Calculated properties

Task: estimate the HSE06 result for the Si-on-C substitutional center near the interface of SiO2 with the polar basal planes of 4H-SiC (6.4 Å into the 4H-SiC from interface 1, the Si face, (0001), of 4H-SiC against SiO2, at a site bonded to 4 Si) (remark: one site in one model; one charge is only metastable; this method missed its lab check).
Answer: defect level (+2/+1) above E_V of 4H-SiC -0.26 eV, +2/+1 transition level below the CBM of 4H-SiC 3.39 eV, ε(+2/+1) − E_VBM, a-SiO2 1.82 eV and conduction band minimum of amorphous SiO2 minus the (+2/+1) charge transition level 5.65 eV